At the rev-vdW-DF2 level, a bilayer of α-In2Se3-type In2S3 (fourfold side down) on α-In2Se3-type In2S3 (fourfold side up) sliding from AcBbA BcCaB to AcBbA CaAbC stacking (stacking written from the bottom layer up, anion sites capitalized) (remark: not checked against measurements; a layer's own planes slip at some shifts, so it may keep its form only by symmetry; sensitive to the choice of valence shells) shows an interlayer binding energy per unit area of 15.68 meV Å⁻² and a maximum interlayer shear stress of 333 MPa.